Computed values

| Compound | Space group | Functional | Result |
|---|---|---|---|
| MgTa2O6 | P42/mnm | r2SCAN+rVV10 | density 7.87 g cm⁻³; energy above the convex hull of competing phases -44 meV/atom; E_coh per atom 7.10 eV/atom |
| Hf3O8Si | P-43m, no. 215 | DFT-r2SCAN | density 9.20 g cm⁻³; energy above the convex hull of competing phases 69 meV/atom; E_coh per atom 7.43 eV/atom |
| tantalum vanadium iridium silicide TaVIr2Si2 | P-4m2, no. 115 | DFT-r2SCAN | density 11.33 g cm⁻³; energy above the convex hull of competing phases 69 meV/atom; E_coh per atom 6.81 eV/atom |
| Y3C12P2 | P-3m1 | rev-vdW-DF2 | density 3.67 g cm⁻³; energy above the convex hull of competing phases 25 meV/atom; total DOS at the Fermi energy 0.18 per eV per atom |
| CaCeNb2O8 | C2 | DFT-r2SCAN | density 5.44 g cm⁻³; E_coh per atom 6.73 eV/atom |
| NbSi2AsP3 | R3m | r2SCAN+rVV10 | density 3.76 g cm⁻³; energy above the convex hull of competing phases 71 meV/atom; E_coh per atom 4.66 eV/atom; total DOS at the Fermi energy 0.28 per eV per atom |
| DyZrPb | P4/nmm | DFT-r2SCAN | density 9.54 g cm⁻³; energy above the convex hull of competing phases -13 meV/atom; total DOS at the Fermi energy 0.57 per eV per atom |
| NaInSb4 | F222 | r2SCAN+rVV10 | density 5.04 g cm⁻³; energy above the convex hull of competing phases 39 meV/atom; E_coh per atom 2.66 eV/atom |
| PoTe | P2, no. 3 | r2SCAN+rVV10 | density 7.84 g cm⁻³; energy above the convex hull of competing phases 13 meV/atom; E_coh per atom 2.49 eV/atom |
| AsIn2LiSe2 | I-4m2, no. 119 | DFT-r2SCAN | density 4.81 g cm⁻³; energy above the convex hull of competing phases 9 meV/atom; E_coh per atom 3.20 eV/atom |
| thallium vanadium oxide Tl5VO5 | I-4, no. 82 | r2SCAN+rVV10 | density 8.16 g cm⁻³; energy above the convex hull of competing phases 91 meV/atom; E_coh per atom 4.14 eV/atom |
| aluminum hafnium telluride AlHfTe3 | R-3, no. 148 | DFT-r2SCAN | density 6.05 g cm⁻³; energy above the convex hull of competing phases 107 meV/atom; E_coh per atom 4.04 eV/atom |
| KNaO6TaW | R-3m, no. 166 | DFT-r2SCAN | density 7.13 g cm⁻³; energy above the convex hull of competing phases 20 meV/atom; E_coh per atom 6.09 eV/atom; total DOS at the Fermi energy 0.16 per eV per atom |